formula, method, reactant Ti-Cl distance to the leaving group [Å], total bond order to the leaving ligand (Wiberg-Mayer analysis), relaxed force constant of the breaking bond [N/m], total Bader charge of the departing ligand in the reactant complex [e], electronic bond dissociation energy without fragment relaxation [kJ mol⁻¹]
the gas-phase reaction TiCl3(NMe2) → TiCl2(NMe2) + Cl, PBE0-D3(BJ), 2.204, 0.94, 232, -0.59, 437
gas-phase reaction TiMeCl3 → TiMeCl2 + Cl, PBE0-D3(BJ), 2.178, 1.03, 253, -0.56, 439